Simulation summary

rhombohedral zinc indium gallium oxide ZnInGaO4 (No. 160), Sn replacing Ga, ordered cell, q = +1, no phonon-electron scattering, n_def = 1e20 cm⁻³, isotropic average | HSE06 (partly with r2SCAN force constants) + T-matrix and Boltzmann transport (remark: the same calculation in r2SCAN missed its lab check on dopants that give free carriers; the defect's scattering is probably a little low; the real, disordered material conducts heat much less well; probably a little high, from the phonon mesh) | lattice thermal conductivity reduction at 300 K 6.3 % | defect-induced thermal resistivity at 300 K 2.7 m K/kW
(101) face of alpha-cristobalite SiO2 with 2.4 O-bound trimethylsilyl groups and 2.4 OH groups per square nanometre, surface Si atom (bonded to O and 2 C, and to C of the adsorbate; 1.4 Å below the adsorbate-free surface's top heavy atom) beside reacted hexafluorobutadiene (turned into C5H3F6 (with CH3 from the slab, on Si)), surface coverage 0.61 nm⁻² | r2SCAN on r2SCAN+rVV10 geometries (remark: one of several forms of this termination; other products may be lower) | Q_Bader of Si (ground state) 2.88 e | Bader charge on core-ionised Si, counting the hole's positive charge 2.10 e